DFT results

When Ba2TeSe (Pmmn) is calculated with r2SCAN+rVV10, the m$_{h}$* along b is 0.56 m0, the m$_{h}$* (∥ a) is 0.67 m0 and the c-axis hole effective mass is 1.1 m0.
We ran r2SCAN meta-GGA on Mg$_{8}$Ir$_{2}$Pt (Immm) and found that its volume per atom is 17.6 Å3/atom.
When CaNpCl6 (R-3) is calculated with r2SCAN+rVV10, the ab-plane hole mass is 21 m0 and the c-axis hole effective mass is 8.7 m0.
When CoPtCu (Pmmn) is calculated with r2SCAN meta-GGA, the Co–Co nearest-neighbor distance is 2.49 Å, the Cu–Cu nearest-neighbor distance is 2.53 Å and the first-neighbor distance r(Co–Pt) is 2.60 Å.
When RhPt$_{8}$ (I4/mmm) is calculated with r2SCAN meta-GGA, the formation enthalpy is -0.01 eV atom⁻¹.
When Cs$_{3}$PtO$_{2}$ (Pnnm) is calculated with r2SCAN+rVV10, the elastic modulus c$_{44}$ is 12.8 GPa, the elastic modulus c$_{55}$ is 10.4 GPa and the elastic modulus c$_{66}$ is 22.4 GPa.
When BaYCo$_{4}$O$_{7}$ (Cc) is calculated with r2SCAN+U shifted to the HSE06 gap, the refractive index for 589 nm light polarised at an angle of 16° to the a-axis is 2.06, the refractive index n$_{b}$ at 589 nm is 2.21 and the refractive index n for 589 nm light polarised at 17° to the c axis is 2.23.
When Mg$_{3}$TaPt$_{12}$ (P4/mmm) is calculated with r2SCAN meta-GGA, the number of electrons in occupied 5d states per Ta atom is 3.8, the Ta 5d-band center vs. E$_{F}$ (occupied states) is -4.08 eV, the number of electrons in occupied 5d states per Pt atom is 9.0 and the Pt 5d-band center vs. E$_{F}$ (occupied states) is -3.47 eV.